r2SCAN+U run on CoAl2F9 (P-3m1) (remark: the magnetic order is undecided) finished: net magnetization = 0.00 Bohr magnetons per atom
DFT-r2SCAN run on B4Ti3 (No. 71) finished: net magnetization = 0.00 Bohr magnetons per atom
r2SCAN+rVV10 run on Cs3KSe3Zn (No. 159) finished: net magnetization = 0.00 Bohr magnetons per atom
r2SCAN+rVV10 run on MgIn2S4 (P-3m1) finished: net magnetization = 0.00 Bohr magnetons per atom
r2SCAN+U+rVV10 run on Ba2Mn2O5 (No. 55) finished: net magnetization = 0.00 Bohr magnetons per atom
r2SCAN+D4 run on ordered GeTe0.25Se0.75 (No. 156) finished: net magnetization = 0.00 Bohr magnetons per atom
DFT-r2SCAN run on La2LuSi2 (No. 127) finished: net magnetization = 0.00 Bohr magnetons per atom
r2SCAN+rVV10 run on CsI4Tl2 (No. 139) finished: net magnetization = 0.00 Bohr magnetons per atom
r2SCAN+rVV10 run on CrCuF6Rb (No. 5) finished: net magnetization = 0.00 Bohr magnetons per atom
r2SCANh run on BMgS4Sc (No. 62) finished: net magnetization = 0.00 Bohr magnetons per atom
r2SCAN+U run on O4ReV (No. 109) finished: net magnetization = 0.67 Bohr magnetons per atom
rev-vdW-DF2 run on NaMgAs (P4/nmm) finished: net magnetization = 0.00 Bohr magnetons per atom
DFT-r2SCAN run on Fe6GaPt (No. 123) finished: net magnetization = 2.12 Bohr magnetons per atom
DFT-r2SCAN run on AsB2TcZr4 (No. 140) finished: net magnetization = 0.00 Bohr magnetons per atom
DFT-r2SCAN run on Cs2AuAlAs2 (Ibam) finished: net magnetization = 0.00 Bohr magnetons per atom
r2SCAN+U run on Mo2NiO7 (No. 194) (remark: the magnetic order is undecided) finished: net magnetization = 0.20 Bohr magnetons per atom